Within r2SCAN, Ho2ScRu2Si3 [Cmcm] is found to have a shear modulus of 71 GPa and a Young's modulus of 179 GPa. Within LDA, Hf6Pd16Si7 [Fm-3m, cubic] is found to have a shear modulus of 82 GPa and a Young's modulus of 219 GPa. YNi15Sb4 [P4/m, tetragonal] was studied in r2SCAN, where its shear modulus equals 72 GPa and its Young's modulus equals 190 GPa. Sn2W8Se13S16 [P-1] was studied in r²SCAN+rVV10, where its shear modulus equals 17 GPa and its Young's modulus equals 45 GPa. Within r²SCAN+rVV10, samarium(III) bromide (SmBr3) [Cmcm, orthorhombic] is found to have a shear modulus of 15 GPa and a Young's modulus of 38 GPa. Within r2SCAN, Co3PtN [Pm-3m] is found to have a shear modulus of 98 GPa and a Young's modulus of 257 GPa. Within r2SCAN, KNaGa2O(BO3)2 [P-31c, trigonal] is found to have a shear modulus of 35.6 GPa and a Young's modulus of 91.3 GPa. SrSnN2 [R-3m, rhombohedral] was studied in r²SCAN+rVV10, where its shear modulus equals 83 GPa and its Young's modulus equals 209 GPa.